Relaxed structures from a DFT study of these cases:
- a Ge dangling bond (backed by two Si and one Ge) with added Cl near the interface of SiO2 on relaxed Si0.5Ge0.5(001)
- a Ge dangling bond (backed by two Si and one Ge) near the interface of SiO2 on relaxed Si0.5Ge0.5(001)

They can include metastable forms and reference structures, such as a clean host or a free molecule. Learned potentials proposed many of the starting structures, and made any amorphous part.

A periodic cell (ClGe47H3O72Si89), relaxed in r2SCAN:
212
Lattice="11.1006 0 0 0 11.1006 0 0.0499 0.6202 30.3851" pbc="T T T"
O 10.263 5.525 0.025
Si 4.937 10.518 -0.001
O 10.947 0.414 0.295
Ge 6.584 1.141 0.525
Si 6.628 6.234 0.531
Ge 1.516 7.127 0.482
O 3.44 10.977 0.493
Si 4.649 4.785 0.624
O 6.38 7.842 0.551
Si 0.94 1.522 0.822
Si 9.918 10.322 0.771
Si 9.45 4.407 0.884
Si 5.545 8.781 1.624
Si 2.655 0.362 1.88
Ge 5.592 2.962 1.888
Si 2.819 5.694 1.895
Ge 0.096 8.62 1.896
Si 8.224 0.211 2.03
Ge 10.949 3.083 2.12
Si 8.127 5.685 2.243
Ge 4.176 7.287 3.14
Ge 4.095 1.647 3.302
Ge 9.686 7.203 3.291
Si 6.922 9.841 3.296
Si 1.49 9.928 3.322
Si 1.421 4.396 3.35
Ge 9.563 1.616 3.453
Si 6.885 4.226 3.515
Ge 5.509 0.158 4.665
Ge 11.088 0.16 4.7
Si 2.754 3.018 4.737
Ge 5.456 5.755 4.678
Ge 11.086 5.767 4.708
Si 2.823 8.562 4.695
Si 8.317 8.56 4.717
Si 8.282 2.979 4.9
Ge 1.401 1.578 6.105
Si 4.085 4.396 6.124
Si 9.7 4.384 6.146
Ge 6.958 7.112 6.076
Ge 1.424 7.163 6.091
Si 4.137 9.916 6.106
Si 9.679 9.905 6.113
Ge 6.908 1.525 6.163
Si 2.766 0.16 7.497
Ge 5.518 3.01 7.503
Ge 11.109 3 7.51
Si 2.732 5.731 7.511
Si 8.309 5.722 7.506
Ge 5.56 8.554 7.479
Ge 11.103 8.559 7.506
Si 8.317 11.242 7.516
Ge 4.113 1.581 8.898
Ge 9.688 1.566 8.886
Si 6.963 4.346 8.896
Si 1.403 4.357 8.908
Ge 4.131 7.135 8.87
Ge 9.672 7.131 8.894
Si 1.419 9.908 8.908
Si 6.961 9.896 8.899
Si 2.771 3.002 10.285
Si 8.337 2.977 10.272
Ge 5.535 5.712 10.268
Ge 11.074 5.692 10.289
Si 2.783 8.53 10.283
Si 8.302 8.538 10.278
Ge 5.56 11.274 10.287
Ge 11.111 11.268 10.302
Si 9.67 9.887 11.645
Ge 1.435 1.605 11.701
Ge 6.991 1.593 11.696
Si 9.68 4.314 11.686
Si 4.134 4.352 11.67
Ge 1.422 7.084 11.667
Ge 6.946 7.12 11.673
Si 4.155 9.892 11.66
Si 8.296 5.675 13.031
Ge 11.059 8.492 12.996
Si 2.833 11.272 13.036
Ge 11.119 3.01 13.12
Ge 5.586 3.057 13.068
Si 2.76 5.652 13.09
Ge 5.524 8.517 13.085
Si 8.356 11.248 13.066
Si 1.385 9.89 14.278
Ge 4.249 1.582 14.437
Ge 9.7 6.999 14.409
Si 7.016 9.844 14.421
Ge 9.7 1.578 14.486
Si 6.931 4.451 14.524
Ge 4.071 7.089 14.477
Si 1.446 4.316 14.578
Si 2.619 8.521 15.732
Si 8.315 3.034 15.818
Si 8.376 8.452 15.768
Ge 0.079 11.218 15.792
Ge 5.708 11.239 15.824
Si 2.817 2.86 15.917
Ge 0.041 5.737 15.97
Ge 5.51 5.838 15.983
Si 10.186 9.391 16.944
Ge 3.746 10.247 16.881
Si 2.007 0.839 17.009
Si 0.831 7.746 17.094
Si 7.142 1.547 17.169
Si 4.224 4.246 17.266
Ge 9.812 4.157 17.344
Si 6.964 7.309 17.292
H 10.81 3.086 17.808
O 8.384 0.909 18.075
O 7.639 6.192 18.259
O 6.408 8.466 18.333
H 3.945 9.852 18.339
Si 5.502 2.612 18.429
O 3.285 5.048 18.398
O 9.781 9.797 18.494
O 1.836 0.728 18.674
O 1.052 7.644 18.743
O 4.331 1.541 18.858
Si 8.804 5.449 19.098
Si 8.934 10.981 19.197
O 0.883 5.18 19.548
Si 2.897 1.531 19.605
Si 2.364 4.565 19.645
O 9.84 6.59 19.632
O 2.228 2.984 19.673
O 6.197 3.089 19.814
Si 0.342 6.68 19.834
Si 6.581 9.093 19.819
O 7.609 10.336 19.877
O 9.918 0.623 20.269
O 8.118 4.752 20.404
O 5.134 9.605 20.366
Si 6.674 4.186 20.882
O 5.561 5.358 20.903
O 7.109 7.966 20.878
O 3.171 1.006 21.096
O 2.971 4.992 21.071
O 3.913 7.397 21.11
O 0.702 7.145 21.334
Si 4.201 5.88 21.584
Si 4.346 8.877 21.59
Si 10.449 11.347 21.762
O 3.04 9.69 22.049
O 9.959 9.825 21.973
O 0.939 11.376 22.104
O 6.763 3.439 22.3
Si 2.544 11.219 22.285
Si 6.879 7.934 22.485
O 9.716 1.216 22.811
O 5.452 8.673 22.785
Si 0.577 6.886 22.922
O 6.893 6.413 23.019
O 4.234 5.758 23.197
O 11.059 5.435 23.262
O 8.045 8.668 23.288
Si 9.585 9.086 23.352
O 2.005 7.039 23.649
O 10.652 7.924 23.587
O 3.135 0.55 23.731
Si 6.502 3.026 23.838
O 9.64 3.479 23.992
Si 9.212 1.953 24.146
O 5.097 2.272 24.05
O 7.605 1.926 24.265
Si 3.224 6.263 24.363
Si 10.091 4.932 24.453
Si 7.199 5.902 24.533
O 9.669 10.055 24.606
O 6.606 4.4 24.711
O 8.804 5.879 24.69
Si 4.026 1.348 24.835
O 2.713 4.972 25.178
O 3.964 7.293 25.356
O 9.826 1.329 25.51
O 3.01 2.372 25.561
O 6.567 6.973 25.576
Si 10.186 10.891 25.848
O 10.881 4.849 25.853
O 0.686 10.732 26.031
O 4.732 11.513 25.982
Si 3.1 3.827 26.239
Si 5.228 7.499 26.347
O 5.264 9.053 26.811
O 4.559 4.09 26.871
O 9.474 10.314 27.186
Si 4.522 10.446 27.221
O 2.919 10.241 27.291
Si 10.571 4.857 27.428
Si 1.468 10.882 27.445
O 2.112 3.856 27.496
O 9.031 5.274 27.714
O 5.077 6.557 27.652
O 1.482 1.333 27.842
O 10.812 3.386 28.088
Si 5.136 4.994 28.074
O 0.439 5.979 28.099
Si 1.218 2.828 28.342
O 6.638 4.414 28.27
Si 10.127 9.7 28.533
O 10.104 8.091 28.635
O 0.609 10.091 28.57
O 5.016 10.921 28.724
Si 7.944 5.112 28.893
Si 11.108 6.985 29.289
O 4.33 4.873 29.477
O 7.445 6.543 29.489
H 7.299 2.189 29.611
Cl 3.331 8.555 29.819
O 9.328 10.333 29.78
O 1.607 2.909 29.901
O 8.583 4.253 30.129
